DFT results

Pd2GeSi (space group P21/m), (010) biaxial strain, ε = +2.25% / GGA-PBEsol / near-Fermi-level density of states (DOS, window half-width ≈ 0.2 eV): 0.277 states/eV per atom / strain energy per atom: 3.533 meV atom⁻¹ / ⟨σ∥⟩ (tension positive): 1.849 GPa
SnGe3Se4, two-dimensional crystal, both in-plane lattice constants changed by +0.8% / GGA-PBE / calculated minimum direct band gap: 1.228 eV